First-principles data

formula; space group; system; experiment; theory; remark; result
Mn2Fe3; -; film with its surfaces parallel to the (001) planes, film thickness ~13 Å, {310}-oriented with respect to the parent cubic axes, Co in place of the outermost Mn; -; DFT (PBEsol); -; net magnetic moment 1.83 μB per atom
(11-20)-oriented Na2Li2TeSe surface; R3m, no. 160; thickness t = 11.8 Å; -; PBEsol+D3(BJ); doubtful: it includes the strain energy of another functional's geometry; surface energy 0.48 J/m²
PbS; P63mc; -; PbS (Fm-3m): formation enthalpy -100.4 kJ/mol (298 K); revPBE; -; formation energy -0.54 eV per atom
Sb2S3; -; 2D form; -; HSE03; -; electron affinity 4.62 eV
AlCl3; C2/m, no. 12; 2D form, 2 ML; -; PBE+D3; -; ionization potential 7.81 eV
HfTi2NbN4; P-1, no. 2; neutral Ti antisite on the Nb site (Ti_Nb), 32-atom supercell, referenced to the pure elements; -; DFT (PBEsol); -; formation energy -1.32 eV
In5GaAs2N4; Cm, no. 8; -; -; DFT (r2SCAN); doubtful: it includes the strain energy of another functional's geometry; energy of mixing from In5GaAs6 and In5GaN6 in the Cm structure 125.3 meV/atom
PbSnO2; I-4m2, no. 119; 2D form, 2 ML; -; r2SCAN+rVV10; -; ionization potential 4.49 eV